Pd5Te7 (C2/m, monoclinic) by r2SCAN → density of states at the Fermi level with spin-orbit coupling 0.51 per eV per atom
Cu3Fe (P-6m2, hexagonal) by r2SCAN → width of the energy range where the principal components of Re ε differ in sign 0.00 eV, avg. Im ε_inter for λ from 800 to 2500 nm 28
C15H16O4 (P2_1, monoclinic) by r2SCAN+rVV10 → mh* along a 0.99 mₑ, effective mass of holes in the b direction 43 mₑ
InRh2Sc2 (Immm, orthorhombic) by r2SCAN → interband imaginary permittivity ε″ at 0.5 eV 71, interband imaginary permittivity ε″ at 0.75 eV 26, interband imaginary permittivity ε″ at 1 eV 16, interband imaginary permittivity ε″ at 1.25 eV 15, interband imaginary permittivity ε″ at 1.5 eV 13, interband imaginary permittivity ε″ at 2 eV 17
Fr3KSe2O6 (P-3m1, trigonal) by HSE06 → calculated electronic band gap 5.38 eV
CuCa6N (C2/m, monoclinic) by r2SCAN+rVV10 → plasma energy 2.82 eV, vF,rms 3.84 ×10⁵ m/s, interconnect figure of merit ρλ 25.5 ×10⁻¹⁶ Ω m², lowest Drude plasma frequency 2.63 eV, largest intraband plasma frequency 2.99 eV, best-axis ρλ 22.4 ×10⁻¹⁶ Ω m²
RuZn3Tl2F12 (R-3m, rhombohedral) by r2SCAN → electric field gradient (EFG) Vzz at ruthenium nuclei -24.5 ×10²¹ V/m², ruthenium electric field gradient (EFG) asymmetry parameter 0.00, Ru quadrupolar coupling constant CQ (absolute value) 272 MHz, highest Ru NQR frequency 81.7 MHz
YbCrMnP2 (I-4m2) by r2SCAN → wavelength of the dip in R(λ) 480 nm, minimum reflectance of the dip 39 %
SnGa4Rh5 (P4/mmm, tetragonal) by r2SCAN → average Bader charge of Rh -0.65 e, average Bader charge of Ga 0.66 e, average Bader charge of Sn 0.62 e
C2H2CdIN3S (Pbcn) by r2SCAN+rVV10 shifted to the HSE06 gap → threshold energy for direct absorption of 1 per micrometer 4.46 eV, calculated optical absorption onset relative to Eg 0.02 eV, threshold energy for direct absorption of 10 per micrometer 4.53 eV, direct contribution to the absorption coefficient at 589 nm 0.00 per μm, η_max of an ideal 0.5 μm thick solar cell (direct transitions only) 0.0 %
Sc13Hf3 (Amm2) by r2SCAN → density of states at the Fermi level with spin-orbit coupling 0.82 per eV per atom, cohesive energy per atom with spin-orbit coupling (SOC) 4.38 eV per atom
V4MnRu5 (P4/mmm), 99Ru Mössbauer spectrum by r2SCAN → mean isomer shift δ with respect to metallic ruthenium 0.03 mm/s